Simulation summary

Calculations on zirconium trialuminide (I4/mmm, tetragonal) (D023 structure, in tension along [110], other stresses relaxed) with DFT-r2SCAN yield a distance between the Zr-Al neighbours that the load stretches most (at 12.5% tensile strain) of 3.186 Å, a distance between the Zr-Al neighbours that the load stretches most (at 15% tensile strain) of 3.257 Å, a distance between the Zr-Al neighbours that the load stretches most (at 17.5% tensile strain) of 3.328 Å and a distance between the Zr-Al neighbours that the load stretches most (at 20% tensile strain) of 3.399 Å.